Simulation summary

clean In0.5Ga0.5As(110), C atom (bonded to O and 2 C; one of 2 alike) of intact adsorbed acetylacetone (enol), adsorbate coverage of 0.69 per nm² | HSE06 ΔSCF on r2SCAN+rVV10 geometries (remark: not checked against measurements; the alloy is an ordered stand-in; less sure, as electrons probably drifted into a level that the hole pulls down) | core-electron binding-energy shift of C 1s relative to C bonded to O and 2 C in Hacac vapour, C–O 1.25 Å, C–C 1.43 to 1.50 Å: -0.94 eV